According to OFR2, a gallium substitutional on zinc (Ga<sub>Zn</sub>) in ZnNiMg<sub>4</sub> (No. 69) (1 in 4) has a N(E) within ~0.4 eV of E<sub>F</sub> of 0.408 states/eV per atom.

At the r2SCAN level, Ru substituting for Ir in Ti2IrSi2 (C2/m) (1 in 6) shows a N(E) within ~0.4 eV of E<sub>F</sub> of 0.595 states/eV per atom.

At the r2SCAN level, a neutral cobalt vacancy (V<sub>Co</sub>) in CoRu<sub>3</sub>Sc<sub>2</sub> (No. 166) (24-atom cell) shows a N(E) within ~0.4 eV of E<sub>F</sub> of 0.852 states/eV per atom, a degree of spin polarisation around E<sub>F</sub> of -17.52 %, a total spin magnetic moment of the cell of 2.215 Bohr magnetons and a largest on-site spin moment of 1.448 Bohr magnetons.

According to r2SCAN+rVV10, a zinc substitutional on copper (Zn<sub>Cu</sub>) in L10 CuAu (1 in 16) has a N(E) within ~0.4 eV of E<sub>F</sub> of 0.273 states/eV per atom.

At the r2SCAN+rVV10 level, Ti<sub>9</sub>Ge<sub>2</sub>Te<sub>16</sub> (No. 8) (close pair) shows a N(E) within ~0.4 eV of E<sub>F</sub> of 0.472 states/eV per atom and a pair interaction energy (negative = attractive) of 0.042 eV.

According to PBEsol, neutral interstitial nitrogen (N<sub>i</sub>) in ZnPtIrMg (No. 216) (32-atom cell) has a N(E) within ~0.4 eV of E<sub>F</sub> of 0.356 states/eV per atom.

According to PBEsol, Co<sub>6</sub>USc<sub>3</sub>Ge<sub>2</sub> (No. 156) has a N(E) within ~0.4 eV of E<sub>F</sub> of 1.114 states/eV per atom and an alloy formation enthalpy from the P63/mmc parent compounds U<sub>2</sub>Co<sub>3</sub>Ge and Sc<sub>2</sub>Co<sub>3</sub>Ge of 30.25 meV atom⁻¹.

At the r2SCAN level, a neutral zirconium vacancy (V<sub>Zr</sub>) in Pt<sub>2</sub>MnZr (No. 123) (32-atom cell) shows a N(E) within ~0.4 eV of E<sub>F</sub> of 0.482 states/eV per atom, a degree of spin polarisation around E<sub>F</sub> of -65.30 %, a total spin magnetic moment of the cell of 27.57 Bohr magnetons and a largest on-site spin moment of 3.942 Bohr magnetons.